Simulation summary

formula & space group & method & result \\
\hline
MgZnSSe & P3m1 & DFT-PBEsol & G$_{H}$ 22.15 GPa; E$_{VRH}$ 59.33 GPa; stiffness matrix element C11 95.15 GPa; stiffness matrix element C12 49.90 GPa; stiffness matrix element C13 39.83 GPa \\
RbAuSe & Cmcm & DFT-PBE & calculated VBM–CBM gap 1.72 eV \\